DFT results

| Formula | Symmetry | Theory | Result |
|---|---|---|---|
| SrB$_2$S$_4$ | Cc | r2SCAN meta-GGA | elastic constant C$_{44}$ 28.8 GPa; elastic constant C$_{55}$ 23.4 GPa; elastic constant C$_{66}$ 16.7 GPa; elastic constant C$_{15}$ -5.7 GPa; elastic constant C$_{25}$ -3.2 GPa; elastic constant C$_{35}$ -25.8 GPa |
| Ti$_5$NaSe$_8$ | C2/m | r2SCAN meta-GGA | elastic constant C$_{11}$ 82.6 GPa; elastic constant C$_{12}$ 21.4 GPa; elastic constant C$_{13}$ 41.0 GPa; elastic constant C$_{22}$ 119 GPa; elastic constant C$_{23}$ 24.7 GPa; elastic constant C$_{33}$ 82.0 GPa |
| fluorite-type In$_2$Pt | - | r2SCAN meta-GGA | elastic constant C$_{11}$ 147 GPa; elastic constant C$_{12}$ 88.9 GPa; elastic constant C$_{44}$ 33.1 GPa |
| SbTeO$_3$Cl | Pnma | r²SCAN+rVV10 | elastic constant C$_{44}$ 3.6 GPa; elastic constant C$_{55}$ 29.8 GPa; elastic constant C$_{66}$ 11.6 GPa |
| RuMg$_2$Na$_3$O$_6$ | C2/m | r2SCAN meta-GGA | elastic constant C$_{44}$ 61.1 GPa; elastic constant C$_{55}$ 62.3 GPa; elastic constant C$_{66}$ 92.1 GPa; elastic constant C$_{15}$ -3.2 GPa; elastic constant C$_{25}$ 5.3 GPa; elastic constant C$_{35}$ 0.6 GPa |
| AlGaMgSe$_4$ | I-4 | r²SCAN+rVV10 | elastic constant C$_{16}$ 2.0 GPa |
| KCu3P3O8F6 | C2/c | r2SCAN meta-GGA | elastic constant C$_{46}$ -1.8 GPa |
| PtIrCoTa | Pmmm | r2SCAN meta-GGA | elastic constant C$_{44}$ 168 GPa; elastic constant C$_{55}$ 219 GPa; elastic constant C$_{66}$ 168 GPa |
| Ti6PdN | P-1 | r2SCAN meta-GGA | elastic constant C$_{24}$ -14.9 GPa; elastic constant C$_{25}$ 11.1 GPa; elastic constant C$_{26}$ -10.9 GPa; elastic constant C$_{34}$ 1.8 GPa; elastic constant C$_{35}$ -2.1 GPa; elastic constant C$_{36}$ 14.9 GPa |
| Co$_5$NiO$_{12}$ | P-1 | r²SCAN+U+rVV10 | elastic constant C$_{44}$ 12.8 GPa; elastic constant C$_{55}$ 12.1 GPa; elastic constant C$_{66}$ 118 GPa; elastic constant C$_{14}$ 0.6 GPa; elastic constant C$_{15}$ 5.0 GPa; elastic constant C$_{16}$ -14.3 GPa |
| CaCu3Ga2Ta2O12 | Pn-3 | r2SCAN meta-GGA | elastic constant C$_{11}$ 382 GPa; elastic constant C$_{12}$ 140 GPa; elastic constant C$_{44}$ 105 GPa |
| Zn$_2$Ni$_4$Y$_3$ | C2/m | r2SCAN meta-GGA | elastic constant C$_{44}$ 54.1 GPa; elastic constant C$_{55}$ 24.9 GPa; elastic constant C$_{66}$ 33.1 GPa; elastic constant C$_{15}$ -8.1 GPa; elastic constant C$_{25}$ 8.6 GPa; elastic constant C$_{35}$ 1.8 GPa |
| Al2 Ir1 Ni2 Pd1 Ti2 | #115 | r2SCAN meta-GGA | elastic constant C$_{11}$ 293 GPa; elastic constant C$_{12}$ 101 GPa; elastic constant C$_{13}$ 179 GPa; elastic constant C$_{33}$ 206 GPa; elastic constant C$_{44}$ 104 GPa; elastic constant C$_{66}$ 23.0 GPa |
| AgHfB | Cmcm | r2SCAN meta-GGA | elastic constant C$_{11}$ 267 GPa; elastic constant C$_{12}$ 123 GPa; elastic constant C$_{13}$ 124 GPa; elastic constant C$_{22}$ 233 GPa; elastic constant C$_{23}$ 99.2 GPa; elastic constant C$_{33}$ 347 GPa |
| AgTeO$_5$N | Pbcn | r2SCAN meta-GGA | elastic constant C$_{44}$ 19.3 GPa; elastic constant C$_{55}$ 24.1 GPa; elastic constant C$_{66}$ 4.1 GPa |
| In$_3$AuPt$_2$Y$_3$ | P-62m | r2SCAN meta-GGA | elastic constant C$_{11}$ 171 GPa; elastic constant C$_{12}$ 65.0 GPa; elastic constant C$_{13}$ 88.2 GPa; elastic constant C$_{33}$ 120 GPa; elastic constant C$_{44}$ 58.2 GPa |